Simulation summary

a single Cu adatom at an A step (with a square microfacet) of Ir(111); transition-state theory on RPBE with r2SCAN+rVV10's prefactor (remark: the same calculation in r2SCAN+rVV10 missed its lab check on barriers); hop frequency per pathway along the bottom of the step at 25 °C 2600 s⁻¹; hop frequency per pathway along the bottom of the step at 100 °C 200000 s⁻¹; hop frequency per pathway along the bottom of the step at 250 °C 2.9e+07 s⁻¹; hop frequency per pathway along the bottom of the step at 400 °C 4.6e+08 s⁻¹
isolated Mo atom adsorbed at the B-type ledge of Cu(111) (triangular microfacet geometry); transition-state theory on PBEsol with r2SCAN+rVV10's prefactor (remark: the same calculation in r2SCAN+rVV10 missed its lab check on barriers; the adatom is metastable, as it's lower once it enters or rearranges the surface); hop frequency per pathway along the bottom of the step at 25 °C 9e+07 s⁻¹; hop frequency per pathway along the bottom of the step at 100 °C 6.5e+08 s⁻¹; hop frequency per pathway along the bottom of the step at 250 °C 6.1e+09 s⁻¹; hop frequency per pathway along the bottom of the step at 400 °C 2.1e+10 s⁻¹
single Cu adatom at a square-microfacet (A-type) step on the Pt(111) surface; transition-state theory on RPBE with PBEsol's prefactor (remark: the same calculation in r2SCAN+rVV10 missed its lab check on barriers); hop frequency per pathway along the bottom of the step at 25 °C 5600 s⁻¹; hop frequency per pathway along the bottom of the step at 100 °C 370000 s⁻¹; hop frequency per pathway along the bottom of the step at 250 °C 4.4e+07 s⁻¹; hop frequency per pathway along the bottom of the step at 400 °C 6.2e+08 s⁻¹
single Ir adatom at a square-microfacet (A-type) step on the Ru(0001) surface; transition-state theory on r2SCAN+rVV10 with PBEsol's prefactor (remark: this method missed its lab check on barriers; the slab's magnetism may be an artefact); hop frequency per pathway along the bottom of the step at 25 °C 4.5e-09 s⁻¹; hop frequency per pathway along the bottom of the step at 100 °C 7.4e-05 s⁻¹; hop frequency per pathway along the bottom of the step at 250 °C 4.7 s⁻¹; hop frequency per pathway along the bottom of the step at 400 °C 2200 s⁻¹
isolated Rh adatom at an Ag-alloyed B-type step edge on Rh(111) (Ag in alternate edge sites); transition-state theory on r2SCAN+rVV10 with PBEsol's prefactor (remark: this method missed its lab check on barriers; the adatom is metastable, as it's lower once it enters or rearranges the surface; the slab's magnetism may be an artefact; the added element's arrangement is assumed); hop frequency per pathway along the bottom of the step at 25 °C 12 s⁻¹; hop frequency per pathway along the bottom of the step at 100 °C 2100 s⁻¹; hop frequency per pathway along the bottom of the step at 250 °C 810000 s⁻¹; hop frequency per pathway along the bottom of the step at 400 °C 2.2e+07 s⁻¹
single Ir atom adsorbed at a close-packed step of W(110); transition-state theory on RPBE with r2SCAN+rVV10's prefactor (remark: the same calculation in r2SCAN+rVV10 missed its lab check on barriers); hop frequency per pathway along the bottom of the step at 25 °C 39 s⁻¹; hop frequency per pathway along the bottom of the step at 100 °C 5700 s⁻¹; hop frequency per pathway along the bottom of the step at 250 °C 1.6e+06 s⁻¹; hop frequency per pathway along the bottom of the step at 400 °C 3.7e+07 s⁻¹
single Ag adatom at a square-microfacet (A-type) step on the Co(0001) surface; transition-state theory on r2SCAN+rVV10 with RPBE's prefactor (remark: this method missed its lab check on barriers); hop frequency per pathway along the bottom of the step at 25 °C 4.8e+09 s⁻¹; hop frequency per pathway along the bottom of the step at 100 °C 1.6e+10 s⁻¹; hop frequency per pathway along the bottom of the step at 250 °C 6.2e+10 s⁻¹
single Ag atom adsorbed at a close-packed step of Mo(110); transition-state theory on RPBE with r2SCAN+rVV10's prefactor (remark: the same calculation in r2SCAN+rVV10 missed its lab check on barriers; only a scale, as the barrier is under 3 kT); hop frequency per pathway along the bottom of the step at 400 °C 6.6e+10 s⁻¹